First-principles data

IrBiTe [#198] | DFT (r2SCAN) | mean atomic volume 23.6 Å³/atom
Al₂Ag₂SeS₃ [#5] | hybrid DFT (HSE06) | mean atomic volume 22.2 Å³/atom
In₄RhMg [#140] | DFT (r2SCAN) | mean atomic volume 21.6 Å³/atom
TiHf₃O₈ [#121] | DFT (r2SCAN) | mean atomic volume 10.9 Å³/atom
SrMg3Ga2 [C2/m] | vdW-DF-cx | mean atomic volume 23.9 Å³/atom
PtSc₃Si₃ [#62] | DFT (r2SCAN) | mean atomic volume 17.2 Å³/atom
CrAl6 [Cmcm] | DFT (r2SCAN) | mean atomic volume 15.7 Å³/atom
Pt₂OsSc₈ [#12] | DFT (r2SCAN) | mean atomic volume 20.5 Å³/atom